First-principles data

Compound, Case, Functional, Remark, sum of the two in-plane components of the infrared intensity per cell [km/mol]
Q³ α-cristobalite SiO₂(101) surface (4.9 SiOH nm⁻²), "band of the umbrella of CH3 bonded to Si (2 modes per cell) at the reacting site after the step O-H* + SiMe3(NEt2) → O-SiMe2(NEt2)* + CH4, 1.6 nm² surface cell", DFT-PBEsol, "not checked against measurements; the product may have lower forms; rough, from few k-points", 85